DFT results

Crystal & Symmetry & Case & Method & Remark & Result \\
\hline
KNaCu2Se2 & P-3m1 & -3% biaxial strain in the (0001) plane, other dimensions held & PBEsol & - & strain-induced change in total energy 22.98 meV per atom; mean in-plane normal stress in the tension-positive convention -6.192 GPa \\
hcp Cd & - & -1.5% uniaxial strain along [11-20] & r2SCAN & doubtful: the k-mesh, or the interpolation on it, may be too coarse & strain-induced change in total energy 0.152 meV per atom; uniaxial tensile stress (negative in compression) -0.530 GPa \\
RbCaH₂F & P4/mmm & +1.6% uniaxial strain along [100] & r2SCAN & - & strain-induced change in total energy 0.764 meV per atom; uniaxial tensile stress (negative in compression) 0.833 GPa \\
AlB₄N₅ & Imm2 & +2% biaxial strain in the (001) plane & r2SCAN & - & strain-induced change in total energy 10.79 meV per atom; mean in-plane normal stress in the tension-positive convention 12.96 GPa \\